1. NbGaCoO6 (P312): r2SCAN+U ρ 5.93 g cm⁻³, energy relative to competing phases 120 meV per atom
2. Al3MnMg2 (Pmna): r²SCAN ρ 2.96 g cm⁻³, crystal binding energy relative to isolated atoms 3.02 eV/atom, Fermi-level density of states 0.465 per eV per atom
3. FeMnCrC (310) surface (Pna21): r²SCAN specific surface energy 2.32 J/m2
4. NbOF (P2/m): r²SCAN cell volume per atom 15.4 Å³/atom
5. MoFeSrO4 (Pmc21): r2SCAN+U ΔHf -2.23 eV/atom
6. SnAlInO4 (Pnma): r2SCAN+rVV10 calculated band gap Eg 0.98 eV
7. Ga2Ir2OsMn7 (I-4m2): r2SCAN with spin-orbit coupling, self-consistent magnetic anisotropy energy density K calculated self-consistently with r²SCAN 11.90 MJ/m³, E_MCA per magnetic atom (self-consistent r2SCAN+SOC) 1.770 meV
8. ScClF6 (Cmcm): HSE calculated minimum direct energy gap 5.41 eV
9. CoVAs (Pnma), double counting: fixed, bands: r2scan, kelvin: 600: r2SCAN+DMFT at 600 K with a fixed double counting, paramagnetic calculated paramagnetic-phase band gap from dynamical mean-field theory 0.0 eV, largest long-lived local moment along one axis in paramagnetic DMFT 0.70 μB, largest DMFT instantaneous local moment m_inst along the spin quantisation axis 2.03 μB
10. NiSr3O5 (C2/m): r2SCAN+U (remark: the magnetic order is undecided) magnetic moment per atom 0.05 μ_B/atom
11. Be3ZnP2N6 (P1): r²SCAN cell volume per atom 8.4 Å³/atom
12. MnYC2 (Amm2): GGA-PBEsol cell volume per atom 12.1 Å³/atom
13. AlZn2CuNi3Ta (P4/nmm): r²SCAN ΔHf -0.33 eV/atom
14. Ta5B4 (P6/mmm), no spin: r²SCAN calculated band gap Eg 0.00 eV
15. Nb2HfO5 (P-1): r²SCAN calculated minimum direct energy gap 0.43 eV
16. Bi3AsTe3 (P21/m), (001) surface: r2SCAN+D4 specific surface energy 0.13 J/m2